{"formula": "Au3Cu3Sn2", "sg": "P-6m2", "case": "-1% biaxial strain in the (0001) plane", "xc": "GGA-PBE", "cell volume per atom [Å3/atom]": 17}